- Al2Pt9Sb (No. 123): DFT-r2SCAN Im ε_inter at ħω = 3 eV 20, Im ε_inter at ħω = 5 eV 7.9
- InMgNa2 (No. 216): DFT-r2SCAN Im ε_inter at ħω = 3 eV 7.6, Im ε_inter at ħω = 5 eV 1.3
- In4Au4Sr3 (No. 71): DFT-r2SCAN Im ε_inter at ħω = 3 eV 11, Im ε_inter at ħω = 5 eV 4.6
- Cu4AuAl (C2/m): DFT-r2SCAN Im ε_inter at ħω = 0.5 eV 70, Im ε_inter at ħω = 0.75 eV 39, Im ε_inter at ħω = 1 eV 15, Im ε_inter at ħω = 1.25 eV 9.1, Im ε_inter at ħω = 1.5 eV 5.4, Im ε_inter at ħω = 2 eV 3.7
- Au4MgCa3 (No. 123): DFT-r2SCAN Im ε_inter at ħω = 3 eV 5.2, Im ε_inter at ħω = 5 eV 4.5
- Pt9In2Al (P4/mmm): DFT-r2SCAN Im ε_inter at ħω = 3 eV 14, Im ε_inter at ħω = 5 eV 7.0
- hR24-tungsten triboride: DFT-r2SCAN Im ε_inter at ħω = 0.5 eV 27, Im ε_inter at ħω = 0.75 eV 17, Im ε_inter at ħω = 1 eV 13, Im ε_inter at ħω = 1.25 eV 12, Im ε_inter at ħω = 1.5 eV 12, Im ε_inter at ħω = 2 eV 12
- Zn2Ca2BaSi2 (No. 166): DFT-r2SCAN Im ε_inter at ħω = 0.5 eV 25, Im ε_inter at ħω = 0.75 eV 13, Im ε_inter at ħω = 1 eV 9.6, Im ε_inter at ħω = 1.25 eV 12, Im ε_inter at ħω = 1.5 eV 3.9, Im ε_inter at ħω = 2 eV 15
- ZnIrRuNb (No. 216): DFT-r2SCAN Im ε_inter at ħω = 3 eV 45, Im ε_inter at ħω = 5 eV 12
- TaRu2Ge (No. 139): DFT-r2SCAN Im ε_inter at ħω = 0.5 eV 1.9, Im ε_inter at ħω = 0.75 eV 2.7, Im ε_inter at ħω = 1 eV 5.7, Im ε_inter at ħω = 1.25 eV 7.0, Im ε_inter at ħω = 1.5 eV 13, Im ε_inter at ħω = 2 eV 20
- AlZn4Zr5 (No. 123): DFT-r2SCAN Im ε_inter at ħω = 3 eV 16, Im ε_inter at ħω = 5 eV 6.7
- RuNiMoW (No. 47): DFT-r2SCAN Im ε_inter at ħω = 3 eV 28, Im ε_inter at ħω = 5 eV 15
- Cu6Sr2P3 (No. 189): DFT-r2SCAN Im ε_inter at ħω = 3 eV 12, Im ε_inter at ħω = 5 eV 6.2
- InRhNiLa (No. 51): DFT-r2SCAN Im ε_inter at ħω = 3 eV 13, Im ε_inter at ħω = 5 eV 6.9
- B2 AuSc: DFT-r2SCAN Im ε_inter at ħω = 0.5 eV 61, Im ε_inter at ħω = 0.75 eV 23, Im ε_inter at ħω = 1 eV 8.5, Im ε_inter at ħω = 1.25 eV 5.2, Im ε_inter at ħω = 1.5 eV 5.5, Im ε_inter at ħω = 2 eV 4.9
- Al2Au2Ba (No. 139): DFT-r2SCAN Im ε_inter at ħω = 0.5 eV 51, Im ε_inter at ħω = 0.75 eV 32, Im ε_inter at ħω = 1 eV 40, Im ε_inter at ħω = 1.25 eV 29, Im ε_inter at ħω = 1.5 eV 18, Im ε_inter at ħω = 2 eV 12